Computed values

According to r²SCAN ΔSCF on r²SCAN+rVV10 geometries, a surface Al atom (bonded to 3 N, and to Cl of the adsorbate; 1.7 Å below the adsorbate-free surface's top heavy atom; one of 2 alike) beside intact adsorbed TiCl4 on AlN(0001), with three F for every four top Al atoms (coverage 1.00 per nm²) (remark: its lab check passed, but had no case like this; the slab has an unscreened polarization field; the slab's own field lowers the top's lines by roughly 0.55 eV against the substrate's; its calibration, in a metal, may not carry over; a bond of the surface opens) has an Al 2p3/2 core ionization energy (relative to the vacuum level of the surface with no adsorbate, calibrated using one experimental peak) of 80.31 eV.

According to PBEsol ΔSCF on r²SCAN+rVV10 geometries, an Al atom (bonded to 3 Cl, and to 3 Cu of the surface) of intact adsorbed Al2Cl6 on bare Cu(111) (coverage 1.14 per nm²) (remark: its lab check passed, but had no case like this; partly dissociated, with a bond stretched by over 18%; its calibration, in a metal, may not carry over; at best metastable, as a reacted form is lower) has an Al 2p3/2 core-level binding energy (CLBE, Fermi-level reference, aligned to one measured peak) of 73.95 eV.

According to PBEsol ΔSCF on r²SCAN+rVV10 geometries, a surface Al atom (bonded to 6 Ni and 3 Al, and to Cl of the adsorbate; 0.1 Å above the adsorbate-free surface's top heavy atom) beside intact adsorbed WOCl4 on clean NiAl(110) surface (coverage 1.08 per nm²) (remark: its lab check passed, but had no case like this; partly dissociated, with a bond stretched by over 18%; its calibration, in a metal, may not carry over) has an Al 2p3/2 core-level binding energy (CLBE, Fermi-level reference, aligned to one measured peak) of 72.88 eV.

According to r²SCAN ΔSCF on r²SCAN+rVV10 geometries, a surface Al atom (bonded to H and 6 Al; 0.3 Å above the adsorbate-free surface's top heavy atom) beside the adsorbed product of the step H2 → H* + H* (H2 dissociates at a bond to H) on bare Al(111) (coverage 0.91 per nm²) (remark: its lab check passed, but had no case like this; the product may have lower forms) has an Al 2p3/2 core-level binding energy (CLBE, Fermi-level reference, aligned to one measured peak) of 72.62 eV, a binding energy offset of the aluminum 2p3/2 photoemission peak from the substrate's own peak of -0.03 eV, an initial-state Al 2p3/2 chemical shift referenced to the substrate signal of -0.13 eV and a final-state contribution to the Al 2p3/2 core-level shift relative to the substrate peak of 0.10 eV.

According to r²SCAN ΔSCF on r²SCAN+rVV10 geometries, an Al atom (in C2H6Al; bonded to 2 C, and to 2 O of the surface) of the adsorbed product of the step O-H* + AlMe3 → O-AlMe2* + CH4 on hydroxylated wurtzite ZnO(10-10), with 3.0 terminal OH, 3.0 bridging OH and 3.0 H2O per nm² (coverage 0.75 per nm²) (remark: its lab check passed, but had no case like this; its calibration, in a metal, may not carry over; the product may have lower forms) has an Al 2p3/2 core ionization energy (relative to the vacuum level of the surface with no adsorbate, calibrated using one experimental peak) of 77.62 eV.

According to RPBE ΔSCF on r²SCAN+rVV10 geometries, an Al atom (in AlCl2; bonded to 2 Cl, and to 3 Co of the surface) of the adsorbed product of the step AlCl3 → AlCl2* + Cl* on bare Co(0001) surface (coverage 1.19 per nm²) (remark: its lab check passed, but had no case like this; its calibration, in a metal, may not carry over; the product may have lower forms) has an Al 2p3/2 core-level binding energy (CLBE, Fermi-level reference, aligned to one measured peak) of 73.44 eV.

At the r²SCAN ΔSCF on r²SCAN+rVV10 geometries level, a surface Al atom (bonded to 4 O and F, and to O of the adsorbate; 1.9 Å below the adsorbate-free surface's top heavy atom) beside intact adsorbed CO2 on F-terminated amorphous Al2O3 (7.2 F nm⁻²) (coverage 0.90 per nm²) (remark: its lab check passed, but had no case like this; one small patch, and a learned potential made the glass; the surface is metastable, as it has a lower form; its calibration, in a metal, may not carry over) shows an Al 2p3/2 core ionization energy (relative to the vacuum level of the surface with no adsorbate, calibrated using one experimental peak) of 82.15 eV.

According to RPBE ΔSCF on r²SCAN+rVV10 geometries, an Al atom (in C2H6Al; bonded to 2 C, and to N and Ti of the surface) of the adsorbed product of the step AlMe3 → AlMe2* + Me* on clean TiN(100) surface (coverage 0.86 per nm²) (remark: its lab check passed, but had no case like this; the program warned about the relaxation's electronic state; its calibration, in a metal, may not carry over; the product may have lower forms) has an Al 2p3/2 core-level binding energy (CLBE, Fermi-level reference, aligned to one measured peak) of 72.58 eV.

At the PBEsol ΔSCF on r²SCAN+rVV10 geometries level, an Al atom (in CH3Al; bonded to C, and to 3 O of the surface) of the adsorbed product of the step AlMe2* → AlMe* + Me* (earlier: AlMe3 monomer dissociates at its bond to Me) on bare TiO2 anatase (101) surface (coverage 0.86 per nm²) (remark: its lab check passed, but had no case like this; its calibration, in a metal, may not carry over; the product may have lower forms) shows an Al 2p3/2 core ionization energy (relative to the vacuum level of the surface with no adsorbate, calibrated using one experimental peak) of 79.04 eV.

At the r²SCAN ΔSCF on r²SCAN+rVV10 geometries level, an Al atom (bonded to O and 2 C, and to N of the surface) of intact adsorbed AlMe2(OiPr) on clean GaN(10-10) surface (coverage 1.01 per nm²) (remark: its lab check passed, but had no case like this; its calibration, in a metal, may not carry over; at best metastable, as a reacted form is lower) shows an Al 2p3/2 core ionization energy (relative to the vacuum level of the surface with no adsorbate, calibrated using one experimental peak) of 77.52 eV.

According to r²SCAN ΔSCF on r²SCAN+rVV10 geometries, an Al atom (in C5H13AlO; bonded to 2 C and O, and to O of the surface) of reacted AlMe2(OiPr) (turned into C5H14AlO2 (with OH from the slab, on Si)) on Si0.5Ge0.5(100) with Si–OH and Ge–H on every dimer, alternating sides along the dimer row (coverage 0.82 per nm²) (remark: its lab check passed, but had no case like this; one random arrangement of the alloy; its calibration, in a metal, may not carry over; other products may be lower) has an Al 2p3/2 core ionization energy (relative to the vacuum level of the surface with no adsorbate, calibrated using one experimental peak) of 77.65 eV.